DFT results

At the r²SCAN level, the (100) surface of CaPtZn [Pnma] shows a work function of 2.5 eV.

According to r²SCAN, the (001) surface of IrRuCaSi₂ [I4̄m2, No. 119] has a work function of 2.0 eV.

At the r²SCAN level, the (001) surface of AlKSi [P4/nmm, No. 129] shows a work function of 1.5 eV.

At the r²SCAN level, the (010) surface of Sn₃CuRu₂Nb₃ [Cc, No. 9] shows a work function of 4.4 eV.

At the r²SCAN level, the (102) surface of PtBaLi [Pnma, No. 62] shows a work function of 2.5 eV.

According to GGA-PBE, the (10-10) surface of BaRh [P63/mmc] has a work function of 1.9 eV.

According to r2SCAN+rVV10, the (11-22) surface of BaAuBi [P-6m2] has a work function of 3.5 eV.

According to GGA-PBE, the (001) surface of Pt₂RbGe₂ [Fmmm, No. 69] has a work function of 1.4 eV.

At the GGA-PBE level, the (111) surface of In₂Au [Fm3̄m, No. 225] shows a work function of 3.9 eV.

According to GGA-PBE, the (100) surface of B19 AuCd [Pmma] has a work function of 4.5 eV.

At the GGA-PBE level, the (001) surface of AgBa₂Ge [Pmmn, No. 59] shows a work function of 2.1 eV.

According to r²SCAN, the (103) surface of NbZrGe [Pnma, No. 62] has a work function of 4.0 eV.

At the GGA-PBE level, the (011̄2) surface of CuBa₂S [P3̄m1, No. 164] shows a work function of 2.3 eV.

According to r²SCAN, the (001) surface of Pa2Sb [I4/mmm] has a work function of 3.3 eV.

At the r²SCAN level, the (111) surface of Heusler PbPd₂Y shows a work function of 4.3 eV.

According to r²SCAN, the (101) surface of IrOs [Pmma, No. 51] has a work function of 4.9 eV.

According to r2SCAN+rVV10, the (110) surface of B2 IrAl [Pm-3m] has a work function of 5.2 eV.

At the GGA-PBE level, the (110) surface of inverse perovskite InCe₃N shows a work function of 2.3 eV.

At the GGA-PBE level, the (001) surface of Ta2Se [P4/nmm] shows a work function of 3.7 eV.

At the r2SCAN+rVV10 level, the (101̄4) surface of Sn₄As₃ [R3̄m, No. 166] shows a work function of 4.3 eV.

At the r2SCAN+rVV10 level, the (103) surface of ThCu2Si2 [I4/mmm] shows a work function of 3.9 eV.

According to r2SCAN+rVV10, the (010) surface of Pt₃Ca₂Ba [Cmcm, No. 63] has a work function of 2.1 eV.

At the r²SCAN level, the (101̄1) surface of Zr₂Hf [P6/mmm, No. 191] shows a work function of 3.9 eV.

At the r²SCAN level, the (130) surface of NiAcGe₂ [Cmcm, No. 63] (non-spin-polarized) shows a work function of 3.9 eV.